Computed values

crystal; space group; functional; remark; result; observed
Al4PSb3; I-42m; PBEsol; doubtful; "orientationally averaged electronic relative permittivity ε_r,∞ 11.29; static refractive index n(0) averaged over directions 3.359"; -
InAlO3; R3c; PBEsol; -; "orientationally averaged electronic relative permittivity ε_r,∞ 4.213; static refractive index n(0) averaged over directions 2.053; signed birefringence (n_ε − n_ω) -0.064"; -
ordered Hf0.75Ti0.25O2; Immm, no. 71; PBEsol; -; "orientationally averaged electronic relative permittivity ε_r,∞ 5.428; static refractive index n(0) averaged over directions 2.330"; -
CaPbHf2O6; Pmm2, no. 25; PBEsol; -; "orientationally averaged electronic relative permittivity ε_r,∞ 5.074; static refractive index n(0) averaged over directions 2.252"; -
Sn2S3Se; P1; PBEsol; -; "orientationally averaged electronic relative permittivity ε_r,∞ 6.442; static refractive index n(0) averaged over directions 2.538"; -
Cs2LiGaH4F2; C2/m, no. 12; PBEsol; -; "orientationally averaged electronic relative permittivity ε_r,∞ 3.202; static refractive index n(0) averaged over directions 1.789"; -
rock-salt NaCl; -; PBEsol; -; "orientationally averaged electronic relative permittivity ε_r,∞ 2.568; static refractive index n(0) averaged over directions 1.603; signed birefringence (n_ε − n_ω) 0.000"; electronic permittivity 2.25 (table mostly at 300 K), refractive index 1.53 (visible light)
Sc3InGaN5; R3m, no. 160; LDA; -; "orientationally averaged electronic relative permittivity ε_r,∞ 9.363; static refractive index n(0) averaged over directions 3.060"; -
ordered MgCl1.5Br0.5; P-6m2, no. 187; PBE+D3(BJ); -; "orientationally averaged electronic relative permittivity ε_r,∞ 2.822; static refractive index n(0) averaged over directions 1.680; signed birefringence (n_ε − n_ω) 0.089"; -
antifluorite sodium selenide; -; LDA; -; "orientationally averaged electronic relative permittivity ε_r,∞ 4.014; static refractive index n(0) averaged over directions 2.003; signed birefringence (n_ε − n_ω) 0.000"; -
CaCd2C3N6; C2/m, no. 12; PBEsol; -; "orientationally averaged electronic relative permittivity ε_r,∞ 4.181; static refractive index n(0) averaged over directions 2.045"; -
GaAl2P2As; Imm2; r²SCAN; -; "orientationally averaged electronic relative permittivity ε_r,∞ 8.361; static refractive index n(0) averaged over directions 2.892"; -
KCl; Pm-3m; LDA; -; "orientationally averaged electronic relative permittivity ε_r,∞ 2.829; static refractive index n(0) averaged over directions 1.682; signed birefringence (n_ε − n_ω) 0.000"; KCl (Fm-3m): electronic permittivity 2.22, refractive index 1.49 (at 1064 nm)
HfZrO4; I-4m2; PBE; -; "orientationally averaged electronic relative permittivity ε_r,∞ 4.258; static refractive index n(0) averaged over directions 2.063; signed birefringence (n_ε − n_ω) -0.032"; -
Li4BaN2; I41/amd, no. 141; PBE; doubtful; orientationally averaged electronic relative permittivity ε_r,∞ 7.183; -
In2Ga2Te3S; R3m, no. 160; PBE+D3(BJ); doubtful; "orientationally averaged electronic relative permittivity ε_r,∞ 12.06; static refractive index n(0) averaged over directions 3.473"; -